Calculated properties

When the point defect V_Ti^{×} (site 2 of 3) in Ti4Mo3Al9 (P4/mmm) (32-atom host supercell) is calculated with DFT (r2SCAN), the mean outward relaxation of the nearest neighbours around the defect is -0.030 angstrom and the max. displacement of host atoms is 0.043 angstrom.